Calculated properties

Formula & Case & Method & Remark & Result \\
\hline
gaseous Ni(OH)(dmap) & name: (1-dimethylamino-2-propoxo)(hydroxo)nickel & G0W0@ωB97X-D3(BJ)//ωB97X-D3(BJ) & not checked against measurements & IE of occupied level 25, numbered from the top with degenerate levels merged 13.7 eV; IE of occupied level 26, numbered from the top with degenerate levels merged 13.7 eV; IE of occupied level 27, numbered from the top with degenerate levels merged 14.0 eV; IE of occupied level 28, numbered from the top with degenerate levels merged 14.4 eV; IE of occupied level 29, numbered from the top with degenerate levels merged 14.6 eV; IE of occupied level 30, numbered from the top with degenerate levels merged 14.7 eV \\
gaseous GeCl3(NiPr2) & name: trichloro(diisopropylamino)germane & G0W0@ωB97X-D3(BJ)//ωB97X-D3(BJ) & not checked against measurements & IE of occupied level 25, numbered from the top with degenerate levels merged 28.3 eV \\
gaseous MoO2(acac)2 & name: bis(acetylacetonato)dioxomolybdenum & G0W0@ωB97X-D3(BJ)//ωB97X-D3(BJ) & not checked against measurements & IE of occupied level 25, numbered from the top with degenerate levels merged 19.7 eV; IE of occupied level 26, numbered from the top with degenerate levels merged 22.9 eV; IE of occupied level 27, numbered from the top with degenerate levels merged 24.2 eV; IE of occupied level 28, numbered from the top with degenerate levels merged 25.0 eV; IE of occupied level 29, numbered from the top with degenerate levels merged 27.2 eV; IE of occupied level 30, numbered from the top with degenerate levels merged 31.8 eV \\
gaseous Ru(C6H6)2 & name: bis(benzene)ruthenium & G0W0@ωB97X-D3(BJ)//ωB97X-D3(BJ) & not checked against measurements & IE of occupied level 25, numbered from the top with degenerate levels merged 24.1 eV; IE of occupied level 26, numbered from the top with degenerate levels merged 25.5 eV; IE of occupied level 27, numbered from the top with degenerate levels merged 26.9 eV \\
gaseous TaCl4(OAc) & name: (acetato)tetrachlorotantalum & G0W0@ωB97X-D3(BJ)//ωB97X-D3(BJ) & not checked against measurements & IE of occupied level 25, numbered from the top with degenerate levels merged 34.7 eV \\
gaseous W(CO)4(SMe2) & name: tetracarbonyl(dimethyl sulfide)tungsten & G0W0@ωB97X-D3(BJ)//ωB97X-D3(BJ) & not checked against measurements & IE of occupied level 25, numbered from the top with degenerate levels merged 34.0 eV \\
gaseous Ru(acac)2(CO) & name: bis(acetylacetonato)(carbonyl)ruthenium & G0W0@ωB97X-D3(BJ)//ωB97X-D3(BJ) & not checked against measurements & IE of occupied level 25, numbered from the top with degenerate levels merged 16.4 eV; IE of occupied level 26, numbered from the top with degenerate levels merged 17.1 eV; IE of occupied level 27, numbered from the top with degenerate levels merged 17.9 eV; IE of occupied level 28, numbered from the top with degenerate levels merged 18.2 eV; IE of occupied level 29, numbered from the top with degenerate levels merged 19.2 eV; IE of occupied level 30, numbered from the top with degenerate levels merged 22.5 eV \\
gaseous InMe(dmae) & name: (2-dimethylaminoethoxo)(methyl)indium & G0W0@ωB97X-D3(BJ)//ωB97X-D3(BJ) & not checked against measurements & IE of occupied level 25, numbered from the top with degenerate levels merged 23.5 eV; IE of occupied level 26, numbered from the top with degenerate levels merged 23.8 eV; IE of occupied level 27, numbered from the top with degenerate levels merged 23.9 eV; IE of occupied level 28, numbered from the top with degenerate levels merged 28.8 eV; IE of occupied level 29, numbered from the top with degenerate levels merged 29.6 eV \\
gaseous Mo(CO)5(thf) & name: pentacarbonyl(tetrahydrofuran)molybdenum & G0W0@ωB97X-D3(BJ)//ωB97X-D3(BJ) & not checked against measurements & IE of occupied level 25, numbered from the top with degenerate levels merged 25.9 eV; IE of occupied level 26, numbered from the top with degenerate levels merged 32.9 eV; IE of occupied level 27, numbered from the top with degenerate levels merged 33.1 eV; IE of occupied level 28, numbered from the top with degenerate levels merged 34.2 eV \\
gaseous RuH(hfac)(CO)2 & name: dicarbonyl(hexafluoroacetylacetonato)hydridoruthenium & G0W0@ωB97X-D3(BJ)//ωB97X-D3(BJ) & not checked against measurements & IE of occupied level 25, numbered from the top with degenerate levels merged 21.2 eV; IE of occupied level 26, numbered from the top with degenerate levels merged 22.3 eV; IE of occupied level 27, numbered from the top with degenerate levels merged 24.0 eV; IE of occupied level 28, numbered from the top with degenerate levels merged 24.8 eV; IE of occupied level 29, numbered from the top with degenerate levels merged 25.8 eV; IE of occupied level 30, numbered from the top with degenerate levels merged 33.0 eV \\